## methylated amorphous SiO<sub>2</sub> with 2.8 Si-CH<sub>3</sub>/nm² and 1.4 OH/nm² (model of SiOCH), chlorotrimethylsilane adsorbed, 1.45 nm² cell, gas at 10 Pa
transition-state theory on rev-vdW-DF2//r²SCAN+rVV10 results
remark: not checked against measurements; one patch of a glass that a learned potential made; the slab may have a lower form
log10 of the equilibrium fractional coverage by the intact molecule, ignoring reactions (250 °C): -7.5